Simulation summary

With PBEsol, we obtain for the (110) face of monoclinic LiAsSe2 [C2/m, monoclinic] (film thickness 16.2 Å) a surface energy of 0.17 J/m².

With r2SCAN, we obtain for the (11-20) face of trigonal WSiC2 [P3m1, trigonal] (film thickness 4.6 Å) (remark: doubtful: it includes the strain energy of another functional's geometry) a surface energy of 2.15 J/m².

Calculations on the (111) face of K2PtCl6-type Rb2WCl6 (film thickness 11.4 Å) with r2SCAN+rVV10 (remark: doubtful: it includes the strain energy of another functional's geometry) yield a surface energy of 0.19 J/m².

With r2SCAN+rVV10, we obtain for the (0001) surface of trigonal Te [P3121] (13.9 Å film) (remark: doubtful: it includes the strain energy of another functional's geometry) a surface energy of 0.63 J/m².

With r2SCAN, we obtain for the (11-20) face of trigonal Al2Cu [P-3m1, trigonal] (film thickness 5.7 Å) a surface energy of 1.16 J/m².

Calculations on the (11-20) face of trigonal HfSiC2 [P3m1, trigonal] (film thickness 8.4 Å) with r2SCAN yield a surface energy of 1.52 J/m².

With PET-OMAD-S (machine-learned potential), we obtain for the (010) face of monoclinic InAl3N4 [Cm, monoclinic] (film thickness 4.8 Å) a surface energy of 1.99 J/m².

With PW91, we obtain for the (010) face of monoclinic In2Ga2PAs3 [Cm, monoclinic] (film thickness 8.2 Å) (remark: doubtful: it includes the strain energy of another functional's geometry) a surface energy of 0.46 J/m².